Computed values

Task: estimate the HSE06 on r2SCAN geometries result for an In atom (bonded to 5 O; 2.51 Å from the defect) at an O vacancy (charge +2; the missing O was bonded to 1 In and 2 Ga; nearest metals Ga at 2.4 Å, In at 2.5 Å, Ga at 2.5 Å, Zn at 2.9 Å and Zn at 3.3 Å) in amorphous In-Ga-Zn oxide (In:Ga:Zn = 1:3:2) (remark: such values missed their lab check, which had only other elements; a learned potential made the glass).
Answer: quadrupole coupling C_Q of ¹¹⁵In 279 MHz

Q: What does DFT (LDA) give for anion-doped polar o-Hf0.5Zr0.5O2 with 3.12% of the anion sites occupied by N and 1.56% of the O sites vacant as charge compensation ((111) film at -2% biaxial strain, one quasi-random Hf16Zr16O61N2 cell, single domain, axis 1 the long one and 3 along the polarization as counted from fluorite) (remark: not checked against measurements)?
A: The elastic constant C44 is 86 GPa, the elastic constant C55 is 97 GPa and the elastic constant C66 is 131 GPa.